Simulation summary

Within HSE06 ΔSCF on r²SCAN+rVV10 geometries, an O atom (bonded to H, and to Si of the surface; donating an H bond to O) of intact adsorbed OH on amorphous SiO2 with 4.1 OH per nm² (coverage 0.69 per nm²) (remark: its lab check passed, but had no case like this; one small patch, and a learned potential made the glass; the surface is metastable, as it has a lower form; a bond of the surface opens) is found to have a BE(O 1s) relative to E_vac of the surface prior to adsorption (single-line experimental calibration) of 537.81 eV and an O 1s BE shift from the substrate signal of -0.36 eV.
Within PBEsol ΔSCF on r²SCAN+rVV10 geometries, an O atom (in C5H7O2; bonded to C; accepting 3 H bonds from O) of reacted acetylacetone (enol) (split into C5H7O2 (on Hf) and H (on O)) on hydroxylated m-HfO2(-111) with 2.3 terminal OH, 2.3 bridging OH and 2.3 H2O per nm² (coverage 0.76 per nm²) (remark: its lab check passed, but had no case like this; other products may be lower) is found to have a BE(O 1s) relative to E_vac of the surface prior to adsorption (single-line experimental calibration) of 536.31 eV and an O 1s BE shift from the substrate signal of 1.43 eV.